Calculations on oxygen substituting for arsenic (O_As) in cubic boron arsenide with DD-RSH-CAM (remark: this method missed its lab check on levels) yield a ZPL (h⁺ capture at q = -1) of 1.17 eV, an E_rel (h⁺ capture at q = -1) of 0.16 eV, an average phonon energy ⟨ħω⟩ for hole trapping at a defect of charge -1 of 42 meV, a Huang–Rhys factor (lower bound) for hole capture in the -1 charge state of 3.8, a classical activation energy for non-radiative capture of a hole by the defect with charge -1 of 1.58 eV and an Eem (radiative h⁺ capture, initial charge -1) of 1.01 eV.

Calculations on the nickel interstitial (Ni_i) in tetragonal rutile tin dioxide with r²SCAN with HSE06 band edges (remark: a lower state may be missing; an unsure finite-size correction) yield a ZPL energy for electron capture by the +3 charge state of 2.03 eV, a relaxation energy for electron capture in charge state +3 of 0.92 eV, an average phonon energy for electron capture in charge state +3 of 69 meV, a Huang–Rhys factor S (lower bound, electron capture, q = +3) of 13.4, a classical barrier for nonradiative electron capture in the +3 charge state of 0.33 eV and a luminescence band width at 300 K for capture of an electron by the defect with charge +3 of 0.64 eV.

With DD-RSH-CAM, we obtain for barium substituting for silicon (Ba_Si) in alpha-silicon nitride (P31c) (Wyckoff position 6c, coordinated by 4 N at an average distance of 1.74 Å) (remark: a charge may not be stable) a ZPL energy for electron capture by the -1 charge state of 3.65 eV, a relaxation energy for electron capture in charge state -1 of 0.96 eV, an average phonon energy for electron capture in charge state -1 of 92 meV, a Huang–Rhys factor S (lower bound, electron capture, q = -1) of 10.5, a classical barrier for nonradiative electron capture in the -1 charge state of 1.88 eV and an Eem (radiative e⁻ capture, initial charge -1) of 2.69 eV.

With DD-RSH-CAM, we obtain for the tantalum interstitial (Ta_i) in InAl7N8 (Cm) (chemically ordered alloy) (remark: a lower state may be missing; this method missed its lab check on levels) a ZPL energy for electron capture by the +4 charge state of 3.03 eV, a relaxation energy for electron capture in charge state +4 of 0.84 eV, an average phonon energy for electron capture in charge state +4 of 83 meV, a Huang–Rhys factor S (lower bound, electron capture, q = +4) of 10.2, a classical barrier for nonradiative electron capture in the +4 charge state of 1.41 eV and an Eem (radiative e⁻ capture, initial charge +4) of 2.19 eV.

Calculations on boron substituting for sulfur (B_S) in Ge4Se3S (P-1) (chemically ordered alloy) with DD-RSH-CAM yield a ZPL (h⁺ capture at q = -2) of 0.73 eV, an E_rel (h⁺ capture at q = -2) of 0.16 eV, an average phonon energy ⟨ħω⟩ for hole trapping at a defect of charge -2 of 27 meV, a Huang–Rhys factor (lower bound) for hole capture in the -2 charge state of 6.0, a classical activation energy for non-radiative capture of a hole by the defect with charge -2 of 0.51 eV and an Eem (radiative h⁺ capture, initial charge -2) of 0.57 eV.

With HSE06, we obtain for lanthanum substituting for scandium (La_Sc) in bixbyite scandia (Wyckoff 8a site, 6-fold coordinated by O, mean neighbour distance 2.12 Å) a ZPL energy for electron capture by the +1 charge state of 5.26 eV, a relaxation energy for electron capture in charge state +1 of 1.45 eV, an average phonon energy for electron capture in charge state +1 of 63 meV, a Huang–Rhys factor S (lower bound, electron capture, q = +1) of 23.1, a classical barrier for nonradiative electron capture in the +1 charge state of 2.52 eV and an Eem (radiative e⁻ capture, initial charge +1) of 3.82 eV.

With DD-RSH-CAM, we obtain for Cr on Ga's site in GaAl7N8 (Cm) (an ordered alloy) (remark: this method missed its lab check on levels) a ZPL energy for electron capture by the +1 charge state of 3.54 eV, a relaxation energy for electron capture in charge state +1 of 1.01 eV, an average phonon energy for electron capture in charge state +1 of 95 meV, a Huang–Rhys factor S (lower bound, electron capture, q = +1) of 10.6, a classical barrier for nonradiative electron capture in the +1 charge state of 1.57 eV and an Eem (radiative e⁻ capture, initial charge +1) of 2.52 eV.

With r²SCAN with HSE06 band edges + a polaron self-interaction correction, we obtain for fluorine substituting for oxygen (F_O) in B-niobium(V) oxide (C2/c) (8f Wyckoff site, 2 Nb neighbours, mean distance 1.94 Å) (remark: this method missed its lab check on levels) a ZPL (h⁺ capture at q = 0) of 3.60 eV, an E_rel (h⁺ capture at q = 0) of 0.57 eV, an average phonon energy ⟨ħω⟩ for hole trapping at a defect of charge 0 of 86 meV, a Huang–Rhys factor (lower bound) for hole capture in the 0 charge state of 6.6, a classical activation energy for non-radiative capture of a hole by the defect with charge 0 of 4.02 eV and a photoluminescence linewidth at 300 K for recombination of a valence-band hole with the defect in charge state 0 of 0.54 eV.

Calculations on interstitial C in h-BN (P63/mmc) with DD-RSH-CAM (remark: a lower state may be missing; this method missed its lab check on levels) yield a ZPL energy for electron capture by the 0 charge state of 3.83 eV, a relaxation energy for electron capture in charge state 0 of 0.58 eV, an average phonon energy for electron capture in charge state 0 of 139 meV, a Huang–Rhys factor S (lower bound, electron capture, q = 0) of 4.2, a classical barrier for nonradiative electron capture in the 0 charge state of 4.57 eV and an Eem (radiative e⁻ capture, initial charge 0) of 3.25 eV.

Calculations on beryllium substituting for aluminum (Be_Al) in normal spinel magnesium aluminate with DD-RSH-CAM (remark: a lower state may be missing; this method missed its lab check on levels) yield a ZPL energy for electron capture by the 0 charge state of 6.12 eV, a relaxation energy for electron capture in charge state 0 of 1.51 eV, an average phonon energy for electron capture in charge state 0 of 79 meV, a Huang–Rhys factor S (lower bound, electron capture, q = 0) of 19.1, a classical barrier for nonradiative electron capture in the 0 charge state of 3.53 eV and an Eem (radiative e⁻ capture, initial charge 0) of 4.61 eV.

With HSE06, we obtain for Pd on Ga's site in zinc-blende GaAs (F-43m) (remark: a charge may not be stable; a lower state may be missing) a ZPL energy for electron capture by the 0 charge state of 0.76 eV, a relaxation energy for electron capture in charge state 0 of 0.20 eV, an average phonon energy for electron capture in charge state 0 of 20 meV, a Huang–Rhys factor S (lower bound, electron capture, q = 0) of 9.6, a classical barrier for nonradiative electron capture in the 0 charge state of 0.41 eV and an Eem (radiative e⁻ capture, initial charge 0) of 0.56 eV.

Calculations on vanadium (V, which isn't a vacancy) on Ca's site in CaF2 (Fm-3m) with HSE06 (remark: this method missed its lab check on levels) yield a ZPL (h⁺ capture at q = 0) of 5.52 eV, an E_rel (h⁺ capture at q = 0) of 2.11 eV, an average phonon energy ⟨ħω⟩ for hole trapping at a defect of charge 0 of 45 meV, a Huang–Rhys factor (lower bound) for hole capture in the 0 charge state of 47.2, a classical activation energy for non-radiative capture of a hole by the defect with charge 0 of 1.38 eV and an Eem (radiative h⁺ capture, initial charge 0) of 3.41 eV.